Simulation summary

Q: What does r²SCAN+rVV10 give for a PtSSe (S-Pt-Se from the bottom) on GaS bilayer with the GaS layer on AbbA and the PtSSe layer on AcB sites (site order bottom to top, uppercase = anion, coherently strained layers) (remark: not checked against measurements)?
A: The relative stacking energy (AbbA BaC set to zero) is 75.07 meV per unit cell, the interlayer gap Δz between the interfacial atomic planes is 3.754 Å and the potential step ΔV (upper minus lower vacuum) is 666.5 mV.

Task: estimate the r²SCAN+rVV10 result for a bilayer of HfSSe (Se-Hf-S from the bottom) on GaSe with its upper layer shifted 1/6 of the cell's long diagonal from AbbA AcB stacking (letters from the bottom, anions uppercase, strained to a common lattice, AbbA BaC reached at 1/3) (remark: not checked against measurements).
Answer: relative stacking energy (AbbA BaC set to zero) 36.74 meV per unit cell, interlayer gap Δz between the interfacial atomic planes 3.586 Å and potential step ΔV (upper minus lower vacuum) -0.5 mV